Simulation summary

[r2SCAN] Li₂SSe₂Si in Cmc2₁: lowest zone-center optical phonon frequency (negative if imaginary) = 61.96 cm⁻¹